DFT results

With HSE06+D3(BJ), we obtain for PtSn2NbTe4Se4 [P2/m, No. 10] (remark: doubtful: it includes the strain energy of another functional's geometry) a mixing energy relative to NbSn2PtTe8 and NbSn2PtSe8 in the P2/m structure of 8.045 meV per atom.